Computed values

Within DFT-r2SCAN, the Hf-Cu-Ag compound HfCuAg2 [Cmcm, No. 63] is found to have a theoretical density of 11.24 g/cm³, a ΔE vs. competing phases of 148 meV/atom, a cohesive energy (E_coh) of 3.95 eV/atom and a DOS at EF of 0.65 per eV per atom.
Within DFT-r2SCAN, indium niobium tungsten nitride (InNbWN4) [P4/nmm, No. 129] is found to have a theoretical density of 7.45 g/cm³, a ΔE vs. competing phases of 309 meV/atom, a cohesive energy (E_coh) of 5.46 eV/atom and a DOS at EF of 0.06 per eV per atom.